| Compound | Symmetry | Method | Calculated fundamental gap including spin–orbit effects [eV] |
|---|---|---|---|
| AgIn<sub>6</sub>Bi<sub>2</sub> | P2<sub>1</sub>/c | r2SCAN+rVV10 | 0.00 |